DFT results

hodgkinsonite (Zn₂MnSiO₄(OH)₂) / HSE06 / calculated Eg: 2.82 eV